Calculated properties

When CH2NH adsorbed on the (100) facet of NiAl with Al as the terminating layer is calculated with detailed balance with unit sticking on RPBE//rev-vdW-DF2 (remark: the same calculation in rev-vdW-DF2 missed its lab check on binding energies), the log10 of the desorption rate constant in s⁻¹ at 200 °C is -4.3, the log10 of the desorption rate constant in s⁻¹ at 300 °C is -0.4 and the log10 of the desorption rate constant in s⁻¹ at 400 °C is 2.2.

We ran rev-vdW-DF2 on NbF5* → NbF4* + F* on Cl-precovered, Si-terminated NbSi2(10-12) (7.8 Cl/nm²) (1.53 nm² surface supercell) (remark: this method missed its lab check on clean surfaces' barriers; the layer has a lower arrangement that the search missed; the surface itself rearranges; counts from the reactant's rearranged layer; any barrier to entering the layer is left out) and found that its transition-state energy referenced to the vapor-phase reactant is 0.00 eV.

We ran CCSD(T)//ωB97X-D3(BJ) on the gas-phase protolysis SiH(CH3)3 + CH3SH → Si(CH3)3(SCH3) + H2 (remark: the same calculation in ωB97M-V missed its lab check on activation energies) and found that its activation enthalpy ΔH‡ at 298 K for the singlet pathway from isolated reactants is 189.4 kJ mol⁻¹.

We ran LDA on a bilayer of α-In2Se3-type Al2Se3 (fourfold side down) sliding from AbBcA BcCaB to AbBcA CaAbC stacking (stacking sequence read from the bottom up, capital letters denote anions) (remark: not checked against measurements; rough, as the gap is nearly or fully closed; the LDA lacks long-range dispersion) and found that its interlayer binding energy (in AbBcA BcCaB stacking) is 8.97 meV/Å².

We ran RPBE on r2SCAN geometries on Mn on Ta's site in Ta5N6 (P63/mcm) (the lowest of the inequivalent sites) (remark: not checked against measurements; a structure wasn't relaxed in its final electronic state; the lone guest isn't fully relaxed) and found that its Mn impurity formation energy, referenced to bulk Mn and bulk Ta is 0.74 eV.

We ran PBEsol on perovskite KTaO3 with 4 Nb for Ta in 8 formula units (one quasi-random cell, stress-free, space group Cc, pseudocubic axes a ≤ b ≤ c, single domain at 0 K and fixed strain) (remark: the same calculation in r2SCAN+rVV10 missed its lab check; seems to include a switch that may be irreversible; the cell is polar, so this may be a frozen ferroelectric's response; the soft mode is very sensitive to the pseudopotentials) and found that its relative permittivity ε_r in the a direction from the D–E chord between ±1 MV/cm is 230, its induced polarization along the a axis at 1 MV/cm for the stiffer field polarity is 6.25 μC cm⁻², its W_st (1 MV/cm, E ∥ a, stiffer sense) is 2.75 J/cm³, its induced polarization along the a axis at 1 MV/cm for the softer field polarity is 34.33 μC cm⁻² and its energy storage density at 1 MV/cm along the a axis, in the softer sense is 2.89 J/cm³.

When Zr on Hf's site in HfO2 (Pca21) (charge -1, spin 1/2, about C1 symmetry, nucleus: Hf with 7 O at 2.04 to 2.27 Å, 3.52 Å from the atom with the most spin) is calculated with r2SCAN on HSE06 geometries (remark: the electron may be partly the host's own), the integrated spin magnetization in the atom's Voronoi volume is 0.004 electrons.

We ran r2SCAN+rVV10 on a surface N atom (bonded to 5 Ti, and to Mg of the adsorbate; 0.1 Å above the adsorbate-free surface's top heavy atom) beside intact adsorbed MgCp2 on pristine TiN(100) (coverage = 0.86/nm2) (remark: partly dissociated, with a bond stretched by over 18%) and found that its d_min(N–Ti) is 2.18 Å, its longest N–Ti bond is 2.23 Å and its surface–adsorbate N–Mg bond length is 2.07 Å.

When vacancy-mediated Pd diffusion in ruthenium monosilicide (Pm-3m) (Si sublattice, paired with V_Si, rich limits at the elemental references or the onset of spontaneous vacancy formation, other compounds not considered) is calculated with PBEsol on r2SCAN geometries (remark: the same calculation in r2SCAN missed its lab check; may not be converged with the cell's size; diffusion in real samples may be far faster), the E_a for diffusion, equilibrium c_v, Ru-rich is 3.35 eV and the E_a for diffusion, equilibrium c_v, Si-rich is 4.27 eV.

When Sb on Zn's site in ZnTe (F-43m) (charge +1, no free-carrier scattering, 1e20 defects/cm³) is calculated with PBEsol (partly with r2SCAN force constants) + T-matrix and Boltzmann transport (remark: the same calculation in r2SCAN missed its lab check on dopants that give free carriers; the defect's scattering is probably a little low; from a small supercell, whose images affect the defect strongly), the phonon thermal conductivity at 200 K is 10.1 W m-1 K-1, the phonon thermal conductivity at 400 K is 5.87 W m-1 K-1 and the phonon thermal conductivity at 600 K is 4.11 W m-1 K-1.

We ran B2GP-PLYP-D3(BJ)//ωB97X-D3(BJ) on gaseous NiPr2 (name: diisopropylaminyl radical) (remark: not checked against measurements) and found that its adiabatic ionisation potential (AIP) for forming the rearranged cation is 4.59 eV.

We ran r2SCAN on r2SCAN+rVV10 geometries on a surface Ga atom (bonded to 3 O, and to N of the adsorbate; 0.1 Å below the adsorbate-free surface's top heavy atom; one of 2 alike) beside intact adsorbed SiMe2(NMe2)2 on clean β-Ga2O3(010) surface (coverage = 0.73/nm2) (remark: the surface is metastable, as it has a lower form; at best metastable, as a reacted form is lower) and found that its Bader atomic charge q(Ga) in the electronic ground state is 1.83 e and its Bader charge on core-ionised Ga, counting the hole's positive charge is 2.20 e.

We ran HSE06 on an O atom (bonded to 3 Al at 1.74 to 1.83 Å; 3.4 Å from the defect's centre; 1.4 Å into the amorphous Al2O3 from the interface at the N face (000-1) of GaN) at an N dangling bond (backed by three Ga) with O in place of the N (charge 0; 1.2 Å into the GaN from the interface at the N face (000-1) of GaN) in a stack of Al2O3/GaN(0001) stack (remark: one small model of the interface; the glass has partly ordered) and found that its ground-state intrinsic atomic orbital charge q_IAO of O is -0.90 e.

When an O atom (of a hydroxyl; neighbours Ga at 1.89 Å (which has 4 O), In at 2.35 Å (6 O), Zn at 2.38 Å (5 O); H at 0.970 Å; 0.97 Å from the defect) at interstitial H (charge +1; as a hydroxyl; nearest metals Ga at 2.4 Å, In at 2.7 Å, Ga at 3.0 Å, Zn at 3.1 Å and Ga at 3.4 Å) in non-crystalline In–Ga–Zn oxide with [In]:[Ga]:[Zn] = 1:4:1 is calculated with r2SCAN with a full core hole (remark: such values missed their lab check; a learned potential made the glass), the shift in the O K-edge absorption threshold with respect to the same atom without the defect is 2.24 eV and the shift of the intensity-weighted mean energy of the O K-edge absorption vs. the same atom with the defect absent is 0.89 eV.

When transition state 1 in the aqueous-phase Ga–P scission of the GaP model cluster Ga(OH)2(H2O)-PH2 by H3PO4 (2 further explicit waters, etchant at 1 mol/L, a path on which the metal first binds the new group; at this point: Ga-O forms) is calculated with ωB97M-V/SMD//B3LYP-D4, the Ga-P WBO (bond to leaving group) is 0.99, the intrinsic atomic orbital partial charge on the central gallium atom is 1.08 e, the leaving P atom charge (IAO) is -0.17 e and the WBI of the forming Ga–O bond is 0.11.

When an O atom (neighbours Ga at 1.83 Å (which has 4 O), Ga at 1.91 Å (5 O), In at 2.07 Å (6 O)) in non-crystalline In–Ga–Zn oxide with [In]:[Ga]:[Zn] = 2:1:1 (quenched structure 6, no defects, broadening of 1 eV, energy axis shifted so the ZnO peak matches experiment) is calculated with r2SCAN with a full core hole (remark: such values missed their lab check; a learned potential made the glass), the X-ray absorption onset E_onset at the O K edge (0.25 Mb criterion) is 532.43 eV, the intensity-weighted mean energy of the O K-edge absorption (528–548 eV) is 538.81 eV, the O K-edge XAS peak position (1st of 3 peaks) is 534.6 eV, the position of the 2nd of 3 oxygen K-edge absorption peaks is 536.5 eV and the energy of the 3rd of 3 peaks in the O K-edge XAS spectrum is 540.1 eV.

We ran r2SCAN on a Zn–Si defect pair (Zn(Al)–Si(Al)) in wurtzite aluminum nitride (P63mc) (charge 0, atom: Zn with 4 N at 2.00 to 2.08 Å, part of the defect) and found that its ground-state q_Bader(Zn) is 1.08 e.

We ran r2SCAN on r2SCAN+rVV10 geometries on a C atom (in C4H10O2Sb; bonded to 2 H, O and C; one of 2 alike) of the adsorbed product of the step O-H* + Sb(OEt)3 → O-Sb(OEt)2* + EtOH on hydroxylated α-Al2O3(0001) surface with 15.3 bridging OH groups per nm² (coverage = 0.73/nm2) (remark: the product may have lower forms; less sure, as electrons probably drifted into a level that the hole pulls down) and found that its Bader charge on core-ionised C, counting the hole's positive charge is -0.56 e and its Bader electrons gained by the adsorbate upon core-hole creation (overestimates the charge transfer) is 0.13.

We ran ωB97M-V/SMD//B3LYP-D4 on Zr–O bond cleavage in Zr(OH)3-OZr(OH)3 (a cluster model of ZrO2) by H2O2 in aqueous solution with the reagent's O–O bond left intact (with 3 extra explicit water molecules and 1 M etchant, route where the new group first attaches to the metal) (remark: this method missed its lab check; the metal has fewer neighbors than in many solids, so may react far more easily than its film; the metal may hold too few waters; ωB97M-V's barriers on metals are below measured ones; forms with a further bridge, which can be much lower, were left out) and found that its gas-phase electronic contribution to the activation free energy at 25 °C is 40.0 kJ mol⁻¹, its continuum solvation component of the Gibbs free energy barrier at 25 °C is 13.2 kJ mol⁻¹, its contribution of the zero-point energy change to the free energy of activation at 25 °C is 1.4 kJ mol⁻¹, its thermal enthalpy part of the Gibbs energy barrier at 25 °C is -1.7 kJ mol⁻¹ and its −TΔS‡ at 25 °C is 0.8 kJ mol⁻¹.

We ran DD-r2SCAN on Cd on In's site in bixbyite In2O3 (Ia-3) (on the In site with 6 O neighbours at a mean 2.19 Å, net spin 1 μB at charge 0 and 0 μB at charge -1) (remark: such values missed their lab check) and found that its Franck–Condon relaxation energy in charge state 0 after a vertical transition from charge state -1 is 0.59 eV, its Huang–Rhys factor S for relaxation in charge state 0 from the geometry of charge state -1 is 13, its effective phonon frequency ħΩ for charge state 0 in the 0/-1 configuration coordinate diagram is 37 meV, its Franck–Condon relaxation energy in charge state -1 after a vertical transition from charge state 0 is 0.67 eV, its Huang–Rhys factor S for relaxation in charge state -1 from the geometry of charge state 0 is 15 and its effective phonon frequency ħΩ for charge state -1 in the 0/-1 configuration coordinate diagram is 39 meV.

When solid Pr(C5H4SiMe3)3 (C5H4SiMe3 has SMILES C[Si](C)(C)c1cc[cH-]c1) (molecular crystal, space group Pbca, 8 formula units per primitive cell) is calculated with r2SCAN+rVV10//rev-vdW-DF2 (remark: the same calculation in rev-vdW-DF2 missed its lab check on differences between like compounds), the static-lattice sublimation energy is 148.5 kJ mol⁻¹ and the Δ_subH at 298 K (approximated by static Δ_subE − 2RT) is 143.6 kJ mol⁻¹.

When cleavage on the (0001) plane of TaN (P-62m) (ε-phase structure, a cut that shares one atomic plane's atoms between the two sides, with N outermost on one side and Ta and N on the other) is calculated with r2SCAN (remark: r2SCAN probably overstates the clean faces' magnetism; this cut was chosen for its relaxed work, and a flat one may break fewer bonds), the largest magnetic moment on any atom after rigid separation by 1.4 Å is 0.15 μ_B, the largest magnetic moment on any atom after rigid separation by 1.9 Å is 0.16 μ_B, the largest magnetic moment on any atom after rigid separation by 2.6 Å is 0.20 μ_B, the largest magnetic moment on any atom after rigid separation by 3.6 Å is 0.22 μ_B and the largest local moment μ_max in the unrelaxed, widely separated halves is 0.24 μ_B.

We ran r2SCAN ΔSCF on r2SCAN+rVV10 geometries on a C atom (bonded to 3 F and C; one of 2 alike) of intact adsorbed hexafluoroacetylacetone (enol) on p(2×2) asymmetric-dimer reconstruction of clean Ge(100) (coverage = 0.78/nm2) (remark: not checked against measurements; less sure, as electrons probably drifted into a level that the hole pulls down) and found that its carbon 1s core-level shift relative to C bonded to 3 F and C in hexafluoroacetylacetone vapour, averaged over 2 such atoms is -2.43 eV and its final-state (screening) part of the C 1s shift (relative to C bonded to 3 F and C in gaseous Hhfac, a mean over 2 such atoms) is -1.74 eV.

We ran r2SCAN+rVV10 with HSE06 band edges on the Si interstitial in ordered Mg0.75Cd0.25Te (P-43m) (ordered alloy, at the chemical-potential limit that minimizes the defect formation energy, μ_Si = 0 eV referenced to the element) (remark: a lower state may be missing; not checked against measurements) and found that its defect formation energy of the +2 charge state for E_F at the valence band edge is 0.65 eV, its defect formation energy of the +1 charge state for E_F at the valence band edge is 1.89 eV, its defect formation energy of the 0 charge state for E_F at the valence band edge is 3.38 eV, its defect formation energy of the -1 charge state for E_F at the valence band edge is 5.79 eV, its defect formation energy of the -2 charge state for E_F at the valence band edge is 8.52 eV and its defect formation energy E^f for a mid-gap Fermi level is 3.27 eV.

When MoO2Cl2 on Mo(321) with 16.2 preadsorbed B atoms per nm² (1.11 nm² surface supercell) is calculated with r2SCAN+rVV10//rev-vdW-DF2 (remark: the same calculation in rev-vdW-DF2 missed its lab check on clean surfaces; it may split as it lands; the search may have missed a lower arrangement of the layer), the surface binding energy of the adsorbate, E_b (negative if bound) is -3.60 eV.

When tantalum (Im-3m) ([110] tensile deformation with full transverse and shear relaxation) is calculated with r2SCAN (remark: past the first instability in r2SCAN), the transverse strain perpendicular to the loading direction and to [001] at 7.5% tensile strain is -0.8 %.

When the gas-phase dissociative ionization e⁻ + V(NMe2) → V + NMe2⁺ (rearranged) + 2 e⁻ is calculated with ωB97M-V//ωB97X-D3(BJ) (remark: not checked against measurements; a ground state's spin is unsure), the E_th (thermochemical, 0 K) is 8.54 eV.

We ran B2GP-PLYP-D3(BJ)//ωB97X-D3(BJ) on the gas-phase dissociation VH(vinyl)3 → VH(vinyl)2 + C2H3 (remark: not checked against measurements) and found that its ΔE_diss(0 K) is 2.37 eV.

We ran r2SCAN with half a core hole on an O atom (neighbours Ga at 1.88 Å (which has 4 O), Ga at 1.90 Å (5 O), In at 2.10 Å (5 O)) in a-InGaZnO4 (cooling rate 3 K/ps) (quenched structure 5, no defects, broadening of 1 eV, energy axis shifted so the ZnO peak matches experiment) (remark: not checked against measurements; a learned potential made the glass) and found that its peak absorption cross section at the oxygen K edge (1st peak out of 2) is 1.39 Mb and its σ_peak (O K-edge, 2nd of 2 peaks) is 0.92 Mb.

We ran r2SCAN on a vacancy–Si defect pair (Vac(Sb)–Si(Sb)) in zinc-blende gallium antimonide (charge +2, Cs symmetry, local vibrational mode: the highest of 3, mainly a stretch of Ga-Si) and found that its harmonic vibrational wavenumber is 381 cm-1, its vibrational wavenumber in the harmonic approximation using a cell with 64 sites and a single k point is 384 cm-1 and its wavenumber ν̃ in the harmonic approximation (Si-30 replacing Si-28 on the defect's Si site) is 371 cm-1.

We ran r2SCAN-D4/SMD//B3LYP-D4 on the Si–H bond-breaking reaction of SiGe with HF in aqueous media (cluster model: SiH(GeH3)(OH)–H) (3 extra explicit H2O, [etchant] = 1 M, associative pathway) (remark: this method missed its lab check; in ωB97M-V/SMD it lies below a neighboring minimum, so is no barrier from that side) and found that its Gibbs energy change at 25 °C on going from the separated reactants to transition state 1 (Si-F formation accompanied by 2 H transfers) is 47.3 kJ mol⁻¹.

We ran HSE06 on a single O vacancy near where noncrystalline Al2O3 meets the (11-20) face of ZnO (3.8 Å inside the ZnO layer from interface no. 1, 4-fold Zn coordination) (remark: one site in one model; this method missed its lab check) and found that its Fermi level position above the ZnO VBM where the stable charge state changes between +2 and 0 is 1.72 eV, its depth of the (+2/0) level below the ZnO conduction band minimum is 0.81 eV, its (+2/0) charge transition level above the VBM of amorphous Al2O3 is 1.47 eV and its trap level (+2/0) below E_C of a-Al2O3 is 3.97 eV.